DFT results

AlTaO4 (aluminium tantalate) (No. 12), vacancy on the Ta sublattice (V_Ta)
functional: r²SCAN with HSE06 band edges
PL FWHM (300 K, hole capture, initial charge -2): 0.69 eV

AgAlSeS (No. 9), vacancy on the Ag sublattice (V_Ag), growth conditions most conducive to defect formation
functional: r²SCAN with HSE06 band edges
remark: further charges may be stable
formation energy (EF = Eg/2): 0.01 eV

CuV2O6 (copper metavanadate) (No. 2), Cu diffusion via vacancies, ion charge: 2, path: the easiest
functional: HSE06 on a learned potential's paths
migration energy ΔEm: 0.87 eV

Ba2LaBiO6 (No. 12), vacancy on the Bi sublattice (V_Bi)
functional: r²SCAN with HSE06 band edges
unpaired electron number in the q = +3 state: 0.00
unpaired electron number in the q = +2 state: 1
unpaired electron number in the q = +1 state: 0.00
unpaired electron number in the q = -1 state: 0.00
unpaired electron number in the q = -3 state: 0.00
unpaired electron number in the q = -5 state: 0.00

monoclinic HfO2 (P21/c), Sr on Hf's site next to interstitial F
functional: HSE06
remark: Sr_Hf–F_i(0) can rearrange into a lower defect; the host may rearrange around Sr_Hf–F_i(0); Sr_Hf–F_i can rearrange into a lower defect; the host may rearrange around Sr_Hf(+2); F_i(+1) can rearrange into a lower defect; F_i can rearrange into a lower defect
binding energy of the complex (Fermi level at the host's own trapped hole's level, isolated defects minus complex): 0.62 eV

MoRu7 (P-6m2), dilute Ni solute
functional: r2SCAN
remark: it replaces Ru; with a chemical potential of -0.02 eV for the replaced atom
E_sol relative to the pure solute element: 0.20 eV

La2NiPd3Ga2 (No. 156), (10-11) surface, Ga termination above La and, on the other side, La termination above Pd and Pd
functional: r2SCAN
mean specific surface energy: 1.26 J m⁻²
mean direction-averaged surface stress (tensile positive): 1.1 N/m

Y3ScC2 (No. 12)
functional: r²SCAN+rVV10
layer thickness d (between outermost atomic centres): 3.03 Å
bulk layer spacing d: 5.99 Å
d_min (interlayer, atom to atom): 3.88 Å

BN (boron nitride) (No. 216), antisite N on the B sublattice (N_B), growth conditions most conducive to defect formation
functional: r²SCAN with HSE06 band edges
formation energy (EF = Eg/2): 9.05 eV

BaPb (No. 63), (110) surface, Ba termination above Pb
functional: r2SCAN
displacement of surface barium atoms away from the middle of the slab: -0.26 Å

Sr2CaBN3 (No. 123), vacancy on the N sublattice (V_N), Wyckoff position 1a at (0, 0, 0), chemical potentials most favourable to the defect
functional: r²SCAN with HSE06 band edges
remark: further charges may be stable
ΔEf(q = +3) with the Fermi energy at the VBM: -2.34 eV
ΔEf(q = +2) with the Fermi energy at the VBM: -1.98 eV
ΔEf(q = +1) with the Fermi energy at the VBM: -0.66 eV
ΔEf(q = 0) with the Fermi energy at the VBM: 1.03 eV

alpha-GaPO4 (P3121), S on O's site, site 6c at 0.13 0.73 0.8, in the growth that favours it most
functional: r²SCAN with HSE06 band edges
ΔEf(q = +2) with the Fermi energy at the VBM: -1.32 eV
ΔEf(q = +1) with the Fermi energy at the VBM: -0.77 eV
ΔEf(q = 0) with the Fermi energy at the VBM: 0.87 eV